compound; symmetry; system; functional; result
Ga3Al4P7; R3m; R3m order with 43% unlike pairs; DFT (PBEsol); cell volume per atom 20 Å³/atom
Mg2PBr; P-6m2; -; DFT (LDA); theoretical lowest direct band-gap energy E_dir 0.625 eV
FeIn2S4; Fd-3m; +1.2% uniaxial strain along [001]; hybrid DFT (HSE06); net magnetization 0.6 Bohr magnetons per atom
GaAlZr10Sb6; P-31m; -; PET-MAD-S 1.6 (machine-learned potential); cell volume per atom 21 Å³/atom